scheelite-type zirconium silicate, As$_\text{O}$ defect, substitution level 1/16; SevenNet-l3i5 (machine-learned potential); substitution energy E$_{sub}$: 8.50 eV
Mo2SSeTe2 (P1), substitutional Sb impurity at the Se site, sublattice concentration 1/6; hybrid DFT (HSE06) (remark: doubtful: it includes the strain energy of another functional's geometry); substitution energy E$_{sub}$: 2.14 eV